At the r2SCAN meta-GGA level, UMn in Fd-3m shows a surface energy γ of the lowest-energy face in its most stable termination of 1.95 J/m² and a Φ (lowest-energy face, lowest-energy termination) of 3.88 eV. At the r2SCAN meta-GGA level, HfZr4N in C2/c shows a surface energy γ of the lowest-energy face in its most stable termination of 1.85 J/m².